DFT results

[r2SCAN] Co₂TaGa(100) surface (Fm3̄m), outermost layer a half-occupied layer of Co, subsurface TaGa: Co surface-atom displacement along the outward normal, referenced to the slab center = -0.18 angstrom
[r2SCAN] lutetium orthotantalate (LuTaO₄) (I4₁/a), (101) surface, outermost layer O, subsurface Lu: O surface-atom displacement along the outward normal, referenced to the slab center = 0.05 angstrom
[r2SCAN] ThNi₂Si₂(101) surface (I4/mmm), outermost layer Si, subsurface Ni: Si surface-atom displacement along the outward normal, referenced to the slab center = -0.05 angstrom
[r2SCAN] CaNb2O4 (Pbcm), (102) surface, ending in 2 Nb over Ca: Nb surface-atom displacement along the outward normal, referenced to the slab center = -0.07 angstrom
[r2SCAN+rVV10] TlBi₂Cl₇(010) surface (P1̄), outermost layer Cl, subsurface Cl and Cl: Cl surface-atom displacement along the outward normal, referenced to the slab center = 0.18 angstrom
[r2SCAN] Y₃Co₃Al(100) surface (Cmcm), outermost layer Y₃Co₃Al, subsurface Y₃Co₃Al: Y surface-atom displacement along the outward normal, referenced to the slab center = 0.03 angstrom, Al surface-atom displacement along the outward normal, referenced to the slab center = -0.01 angstrom
[r2SCAN] Tm₂Mn₃Si₅(101) surface (P4/mnc), outermost layer Tm₂Si₂, subsurface 2 Si: Si surface-atom displacement along the outward normal, referenced to the slab center = -0.10 angstrom, Tm surface-atom displacement along the outward normal, referenced to the slab center = -0.16 angstrom
[r2SCAN] PbAlO(BO₃) (Pnma), (100) surface, outermost layer O (out of 3 O), subsurface B, 2 O (out of 3 O) and O: O surface-atom displacement along the outward normal, referenced to the slab center = -0.74 angstrom
[r2SCAN] α-KYW(221̄) surface, outermost layer O, subsurface KWO: O surface-atom displacement along the outward normal, referenced to the slab center = -0.16 angstrom
[r2SCAN+U+rVV10] CsNiCl3 (P63/mmc), (21-30) surface, ending in Cl over Cl, Cs and Cl: Cl surface-atom displacement along the outward normal, referenced to the slab center = -0.06 angstrom
[r2SCAN] hexagonal Mn₅Si₃(0001) surface, outermost layer a half-occupied layer of Mn, subsurface Mn₃Si₃: Mn surface-atom displacement along the outward normal, referenced to the slab center = 0.01 angstrom
[r2SCAN] BaCuSeF (P4/nmm), (101) surface, ending in Se over CuF: Se surface-atom displacement along the outward normal, referenced to the slab center = -0.10 angstrom
[r2SCAN] Co₄Ga₃Ge(100) surface (P4/mmm), outermost layer a half-occupied layer of Co, subsurface Ga₃Ge: Co surface-atom displacement along the outward normal, referenced to the slab center = -0.21 angstrom
[r2SCAN+rVV10] AgBi₂F₁₂(101) surface (P1̄), outermost layer F, subsurface F and F: F surface-atom displacement along the outward normal, referenced to the slab center = -0.03 angstrom
[r2SCAN] Ag2InGaO4 (P-3m1), (10-10) surface, ending in AgO2 over InGa: Ag surface-atom displacement along the outward normal, referenced to the slab center = -0.09 angstrom
[r2SCAN+rVV10] SnTe₂S₆(100) surface (C2/m), outermost layer Te, subsurface 2 S: Te surface-atom displacement along the outward normal, referenced to the slab center = -0.01 angstrom
[r2SCAN] Ag₂SbBS₄(110) surface (Pmn2₁), outermost layer Sb, subsurface S: Sb surface-atom displacement along the outward normal, referenced to the slab center = -0.18 angstrom
[r2SCAN] BaNiGe (Pnma), (100) surface, ending in BaGe over Ni: Ba surface-atom displacement along the outward normal, referenced to the slab center = 0.05 angstrom, Ge surface-atom displacement along the outward normal, referenced to the slab center = -0.20 angstrom
[r2SCAN] V₂MoFe(110) surface (Fm3̄m), outermost layer V₂MoFe, subsurface V₂MoFe: V surface-atom displacement along the outward normal, referenced to the slab center = -0.03 angstrom, Mo surface-atom displacement along the outward normal, referenced to the slab center = -0.01 angstrom, Fe surface-atom displacement along the outward normal, referenced to the slab center = -0.12 angstrom
[r2SCAN] Mg₁₃Al₁₄(100) surface (Im3̄m), outermost layer Al, subsurface 4 Al: Al surface-atom displacement along the outward normal, referenced to the slab center = -0.25 angstrom
[r2SCAN+rVV10] Pt2SnSe6 (C2/m), (20-1) surface, ending in Se over 2 Se: Se surface-atom displacement along the outward normal, referenced to the slab center = 0.01 angstrom
[r2SCAN] Hf4AlSi4 (C2/m), (11-2) surface, ending in half a plane of Al over Si: Al surface-atom displacement along the outward normal, referenced to the slab center = -0.11 angstrom
[r2SCAN] Mn3Co20B6 (Fm-3m), (100) surface, ending in half a plane of Mn over B: Mn surface-atom displacement along the outward normal, referenced to the slab center = -0.14 angstrom
[r2SCAN] La2NiIrO6 (P21/c), (010) surface, ending in half a plane of O over half a plane of O and La: O surface-atom displacement along the outward normal, referenced to the slab center = -0.23 angstrom
[r2SCAN] TiRuGe (Ima2), (110) surface, ending in half a plane of Ru over Ti: Ru surface-atom displacement along the outward normal, referenced to the slab center = -0.55 angstrom
[r2SCAN] Sr₃In₂O₆(101) surface (I4/mmm), outermost layer InO, subsurface O: In surface-atom displacement along the outward normal, referenced to the slab center = -0.23 angstrom, O surface-atom displacement along the outward normal, referenced to the slab center = -0.01 angstrom
[r2SCAN+rVV10] anti-K2NiF4-type Ca₄Sb₂O(001) surface, outermost layer Ca, subsurface Sb: Ca surface-atom displacement along the outward normal, referenced to the slab center = -0.10 angstrom
[r2SCAN] C15 CaPd2 (Fd-3m), (110) surface, ending in half a plane of Pd over CaPd: Pd surface-atom displacement along the outward normal, referenced to the slab center = -0.17 angstrom
[r2SCAN] Ru₅Si₃(010) surface (Pbam), outermost layer a half-occupied layer of RuSi, subsurface Ru: Ru surface-atom displacement along the outward normal, referenced to the slab center = -0.21 angstrom, Si surface-atom displacement along the outward normal, referenced to the slab center = -0.14 angstrom
[r2SCAN] Ni₃Pb₂S₂(101̄1) surface (R3̄m), outermost layer a half-occupied layer of NiPb, subsurface S: Ni surface-atom displacement along the outward normal, referenced to the slab center = -0.64 angstrom, Pb surface-atom displacement along the outward normal, referenced to the slab center = -0.28 angstrom
[r2SCAN+rVV10] YSc₂In₃Se₆(101̄) surface (C2/m), outermost layer 2 Se, subsurface Se: Se surface-atom displacement along the outward normal, referenced to the slab center = -0.13 angstrom
[r2SCAN+U] double perovskite Sr₂CrTaO₆(111) surface, outermost layer a half-occupied layer of Cr, subsurface SrO₃: Cr surface-atom displacement along the outward normal, referenced to the slab center = -0.37 angstrom